Simulation summary

According to HSE06@PBE, LiCa4GaAs4 (space group Cm) (+2.4% uniaxial strain along [001]) has a computed direct band gap of 0.818 eV.

According to r²SCAN, PdNiSi₂ (space group #25) has an electronic DOS in a window of about ±0.4 eV centered on the Fermi energy of 0.262 states/eV per atom.